Computed values

1. orthorhombic La₂InBi₅ (space group No. 65), substitutional Ag on the In site, 1/4 substitution: r2SCAN+SOC (remark: doubtful: it includes the strain energy of another functional's geometry) substitution energy 0.13 eV
2. HfRuCo2B (space group P2/m), Ag substituting for Ru, 1 in 6: r2SCAN substitution energy 2.87 eV